DFT results

## ordered Hf₀.₅Zr₀.₅C in Pmmn, neutral zirconium vacancy (V_Zr), 32-atom cell, μ_i = μ_i(pure element)
PET-OMAD-S (machine-learned potential) results
formation energy E_f: 9.21 eV